When Sb4TeSe5 in P21/m is calculated with r²SCAN+rVV10, the density is 5.87 g/cm³, the energy above competing phases is 13 meV/atom and the cohesive energy is 2.97 eV/atom.

We ran r²SCAN on Hf2MgN3 in Cmmm and found that its shear modulus is 186 GPa and its Young's modulus is 446 GPa.

When the (21-31) surface of SrCo2Ga3Al6 in P6/mmm (no spin) is calculated with r²SCAN, the surface energy is 1.3 J/m2.

When a Ga2Ge2Se(112) slab in I41/amd is calculated with r²SCAN, the work function is 4.8 eV.